Compound, Space group, System, Functional, Lowest optical phonon at the zone centre (negative if imaginary) [cm⁻¹], Mean electronic relative permittivity, Long-wavelength refractive index (mean over directions)
orthorhombic RbAuH2I4, I222, on the lattice of RbAgH2I4, r2SCAN, -51.33, 4.090, 2.022